## gas-phase electron–SbHBr collision process yielding the SbH⁺ fragment ion, a neutral Br atom and 2 free electrons
ωB97M-V//ωB97X-D3(BJ) results
remark: not checked against measurements
thermochemical onset at 0 K: 11.14 eV

## dissociative electron attachment to gas-phase CF3SO3H forming CF3⁻ and SO2(OH), parent molecule: trifluoromethanesulfonic acid
PBE0-D3(BJ)//ωB97X-D3(BJ) results
remark: not checked against measurements
thermochemical onset at 0 K: 1.22 eV

## the gas-phase dissociative ionization e⁻ + CF3OCF=CF2 → CF2OCFCF2 + F⁺ + 2 e⁻, parent molecule: perfluoro(methyl vinyl ether)
r2SCAN-D4//ωB97X-D3(BJ) results
thermochemical onset at 0 K: 22.83 eV

## gas-phase dissociative electron attachment e⁻ + HMe-amd → Me-amd⁻ + H, parent molecule: N,N'-dimethylacetamidine
r2SCAN-D4//ωB97X-D3(BJ) results
remark: not checked against measurements
thermochemical onset at 0 K: 2.24 eV